Formula, System, Theory, Remark, Fundamental frequency in the Morse oscillator model [cm^-1]
α-cristobalite SiO2(101) slab bearing 4.9 single silanols (≡Si-OH) per square nanometer of surface, "band of the O-H stretch of weakly hydrogen-bonded OH bonded to Si (the higher in wavenumber of 2 such; 2 modes per cell) at the reacting site before the step O-H* + SiMe3(OEt) → O-SiMe2(OEt)* + CH4, lateral cell size 1.6 nm²", r²SCAN+rVV10, such values missed their lab check in r2SCAN+rVV10; rough for a hydrogen-bonded group, 3582
(10-10)-oriented β-Si3N4 with 4.5 NH2 and 4.5 NH surface species per nm², "band of the antisymmetric N-H stretch of hydrogen-bonded NH2 bonded to Si (one mode per cell) at the reacting site after the step N-H* + HfCl4 → N-HfCl3* + HCl, lateral cell size 1.3 nm²", r²SCAN+rVV10, such values missed their lab check in r2SCAN+rVV10; the product may have lower forms; rough for a hydrogen-bonded group, 3377